Simulation summary

thermal ALD of MoSi2 on Si-terminated tetragonal MoSi2(112) from Mo(N(CH3)2)4, then SiH3CH3 (doses: 10 Pa for 2 s then 100 Pa for 10 s, with 5 s purges) was studied in a mean-field microkinetic model on r2SCAN+rVV10//rev-vdW-DF2 (worse than guessing on published processes) (remark: this model missed its lab check; growth from the precursor alone may be false; the model has no sink for the precursor's carbon, so any that stays limits growth; saturation is unsure, as dense layers rebuild the surface; no growth of MoSi2, with solid SiC favoured; that may be false, as this functional puts deposition too far uphill), where its net growth per cycle (GPC) of Mo at 200 °C equals 0.00 atoms/nm² and its net growth per cycle (GPC) of Si at 200 °C equals 0.00 atoms/nm².
Within a mean-field microkinetic model on optB88-vdW//rev-vdW-DF2 (worse than guessing on published processes), thermal ALD of Mo on Mo(110) from Mo((CH3)3CN)2Cl2, then O3, then H2 (doses: 10 Pa for 2 s then 100 Pa for 10 s then 100 Pa for 10 s, with 5 s purges) (remark: this model missed its lab check; the model has no sink for the precursor's carbon, so any that stays limits growth; saturation is unsure, as dense layers rebuild the surface; no growth of Mo, with solid MoO2 favoured; that may be false, as this functional puts deposition too far uphill) is found to have a net growth per cycle (GPC) of Mo at 100 °C of 0.00 atoms/nm², a net growth per cycle (GPC) of Mo at 200 °C of 0.00 atoms/nm², a net growth per cycle (GPC) of Mo at 300 °C of 0.00 atoms/nm² and a net growth per cycle (GPC) of Mo at 400 °C of 0.00 atoms/nm².
Within a mean-field microkinetic model on r2SCAN+rVV10//rev-vdW-DF2 (worse than guessing on published processes), thermal ALD of Mo₃Si on Si-terminated Mo₃Si(110) using Mo(PF₃)₆ and then SiH₃Cl (doses: 10 Pa for 2 s then 100 Pa for 10 s, with 5 s purges) (remark: this model missed its lab check; no growth of Mo3Si; that may be false, as this functional puts deposition too far uphill) is found to have a net growth per cycle (GPC) of Mo at 400 °C of 0.00 atoms/nm² and a net growth per cycle (GPC) of Si at 400 °C of 0.00 atoms/nm².